DFT results

We ran ωB97M-V//ωB97X-D3(BJ) on the gas-phase dissociative ionization e⁻ + Rh(iPr-amd)(CO)2 → Rh(iPr-amd)(CO)⁺ + CO + 2 e⁻ (iPr-amd: N,N'-diisopropylacetamidinato) (remark: not checked against measurements) and found that its thermochemical threshold energy at 0 K is 8.74 eV. When the gas-phase EI fragmentation pathway LuF<sub>3</sub> + e⁻ → LuF<sub>2</sub> + F⁺ + 2e⁻ is calculated with CCSD(T)//ωB97X-D3(BJ) (remark: not checked against measurements), the thermochemical threshold energy at 0 K is 23.80 eV. When the gas-phase electron-impact dissociative ionization BH(AsH<sub>3</sub>) + e⁻ → AsH<sub>3</sub>⁺ + BH + 2e⁻ is calculated with ωB97M-V//ωB97X-D3(BJ) (remark: not checked against measurements; a ground state's spin is unsure; a species has a lower, rearranged form; the neutral has a lower form), the thermochemical threshold energy at 0 K is 9.88 eV. When dissociative electron capture by PdS to give Pd + S⁻ in the gas phase is calculated with ωB97M-V//ωB97X-D3(BJ) (remark: not checked against measurements; unsure, as CCSD(T) disagrees), the thermochemical threshold energy at 0 K is 0.19 eV. We ran CCSD(T)//ωB97X-D3(BJ) on dissociative ionization of gaseous ReO by electron impact to form Re⁺ + O + 2 e⁻ (remark: not checked against measurements; a large triples correction; a ground state's spin is unsure; lacks the spin-orbit correction) and found that its thermochemical threshold energy at 0 K is 12.56 eV. We ran ωB97M-V//ωB97X-D3(BJ) on the gas-phase EI fragmentation pathway CrF<sub>4</sub> + e⁻ → CrF<sub>3</sub> + F⁺ + 2e⁻ (remark: not checked against measurements) and found that its thermochemical threshold energy at 0 K is 21.13 eV. When the gas-phase dissociative electron attachment e⁻ + BHMeCl → BHMe + Cl⁻ is calculated with CCSD(T)//ωB97X-D3(BJ) (remark: not checked against measurements), the thermochemical threshold energy at 0 K is 1.80 eV. When the gas-phase dissociative electron attachment e⁻ + GeMe(NH2) → GeMe + NH2⁻ is calculated with PBE0-D3(BJ)//ωB97X-D3(BJ) (remark: not checked against measurements), the thermochemical threshold energy at 0 K is 3.15 eV. We ran B2GP-PLYP-D3(BJ)//ωB97X-D3(BJ) on the gas-phase dissociative ionization e⁻ + GeCl3(NHtBu) → GeCl2(NHtBu)⁺ + Cl + 2 e⁻ (remark: not checked against measurements) and found that its thermochemical threshold energy at 0 K is 11.05 eV. We ran ωB97M-V//ωB97X-D3(BJ) on the gas-phase ion-pair formation e⁻ + SiMe3(NMe2) → SiMe3⁺ + NMe2⁻ + e⁻ (remark: not checked against measurements) and found that its thermochemical threshold energy at 0 K is 9.71 eV. We ran B2GP-PLYP-D3(BJ)//ωB97X-D3(BJ) on the gas-phase dissociative ionization e⁻ + ZnCl2(thf) → ZnCl2⁺ + THF + 2 e⁻ (thf: tetrahydrofuran) (remark: not checked against measurements) and found that its thermochemical threshold energy at 0 K is 12.54 eV. We ran ωB97M-V//ωB97X-D3(BJ) on the gas-phase ion-pair formation e⁻ + MgCpBr → MgBr⁺ + Cp⁻ + e⁻ (remark: not checked against measurements) and found that its thermochemical threshold energy at 0 K is 9.37 eV.